First-principles data

We ran PBEsol on CaPb7Se8 (space group Fmm2) (close pair) and found that its energy change ΔE on forming the pair from isolated defects is -0.008 eV.
When Y4Zn2Ge2AsN7 (space group P1) (middle pair) is calculated with r²SCAN (remark: doubtful: the reference from which the result counts may be unsound), the energy change ΔE on forming the pair from isolated defects is 2.721 eV.
When MgAl11N8As4 (space group P3m1) (pair in the far arrangement) is calculated with PBEsol+D3(BJ) (remark: doubtful: it includes the strain energy of another functional's geometry), the energy change ΔE on forming the pair from isolated defects is -0.211 eV.
We ran r2SCAN+SOC on Sc2Cu2Hf2AsS7 (space group P1) (pair in the close arrangement) (remark: doubtful) and found that its energy change ΔE on forming the pair from isolated defects is -0.918 eV.
When Pt2Au19Cu14 (space group R-3) (pair in the far arrangement) is calculated with PET-OMat-S (machine-learned potential), the energy change ΔE on forming the pair from isolated defects is -0.015 eV.
We ran vdW-DF2 on In9Ga3SbSe11 (space group Cm) (close pair) (remark: doubtful: it includes the strain energy of another functional's geometry) and found that its energy change ΔE on forming the pair from isolated defects is -0.041 eV.
When Ti17Sn (space group P6/mmm) (pair in the close arrangement) is calculated with HSEsol (remark: doubtful: it includes the strain energy of another functional's geometry), the energy change ΔE on forming the pair from isolated defects is 0.731 eV.
We ran HSE06 on LaMo11Ir4 (space group P1) (far pair) (remark: doubtful: it includes the strain energy of another functional's geometry) and found that its energy change ΔE on forming the pair from isolated defects is -0.937 eV.
When As14Be2Te19 (space group P1) (close pair) is calculated with LDA (remark: doubtful: it includes the strain energy of another functional's geometry), the energy change ΔE on forming the pair from isolated defects is -0.343 eV.
When Cd9SnSe8 (space group Cm) (pair in the close arrangement) is calculated with r²SCAN, the energy change ΔE on forming the pair from isolated defects is -1.626 eV.
When Te3Se8IO3 (space group P1) (pair in the far arrangement) is calculated with r²SCAN (remark: doubtful: it includes the strain energy of another functional's geometry), the energy change ΔE on forming the pair from isolated defects is -0.044 eV.
We ran r²SCAN on Li18Th9As16Se2 (space group C2/m) (pair in the close arrangement) (remark: doubtful) and found that its energy change ΔE on forming the pair from isolated defects is 0.112 eV.
When Cu5SbAs2Se8 (space group P1) (dopant pair: middle) is calculated with PBEsol (remark: doubtful: the reference from which the result counts may be unsound), the energy change ΔE on forming the pair from isolated defects is -0.865 eV.
When HfNb5Mn4Ru2 (space group I4mm) (pair in the far arrangement) is calculated with LDA (remark: doubtful: it includes the strain energy of another functional's geometry), the energy change ΔE on forming the pair from isolated defects is -0.200 eV.
When Sr2NiPt5Ga8 (space group Imma) (pair in the far arrangement) is calculated with GAM (remark: doubtful: it includes the strain energy of another functional's geometry), the energy change ΔE on forming the pair from isolated defects is -0.009 eV.
When K3Ag3Os3I2Cl16 (space group P1) (dopant pair: middle) is calculated with HSEsol (remark: doubtful: it includes the strain energy of another functional's geometry), the energy change ΔE on forming the pair from isolated defects is -0.088 eV.
When AlIn8As9 (space group R3m) (pair in the far arrangement) is calculated with PBEsol, the energy change ΔE on forming the pair from isolated defects is -0.046 eV.
We ran PET-OMat-S (machine-learned potential) on Ta9As2Te16 (space group P1) (pair in the close arrangement) (remark: doubtful: it includes the strain energy of another functional's geometry) and found that its energy change ΔE on forming the pair from isolated defects is -0.469 eV.
When Cu10In5B5Se18Br2 (space group P1) (dopant pair: middle) is calculated with LDA (remark: doubtful: it includes the strain energy of another functional's geometry), the energy change ΔE on forming the pair from isolated defects is -0.714 eV.
We ran SevenNet-l3i5+D3(BJ) (machine-learned potential) on Ca4Y7PbO16 (space group Cm) (pair in the close arrangement) and found that its energy change ΔE on forming the pair from isolated defects is -0.268 eV.
We ran r²SCAN on HfW2MoSi7As (space group Amm2) (dopant pair: middle) (remark: doubtful: the reference from which the result counts may be unsound) and found that its energy change ΔE on forming the pair from isolated defects is 0.053 eV.
We ran PET-OMAD-S+D3(BJ) (machine-learned potential) on Mg3Zn18S9P2Te10 (space group P1) (dopant pair: middle) (remark: doubtful: the cells may differ in a second way, such as a distortion that only some of them made, so their differences needn't come from the stated change) and found that its energy change ΔE on forming the pair from isolated defects is 0.356 eV.
We ran r2SCAN-L on Co7PdMn4Ga4 (space group Fd-3m) (pair in the far arrangement) (remark: doubtful: it includes the strain energy of another functional's geometry) and found that its energy change ΔE on forming the pair from isolated defects is 0.303 eV.
We ran HSE06 on Sc4In2Al2ON7 (space group Cm) (dopant pair: middle) (remark: doubtful: it includes the strain energy of another functional's geometry) and found that its energy change ΔE on forming the pair from isolated defects is 0.298 eV.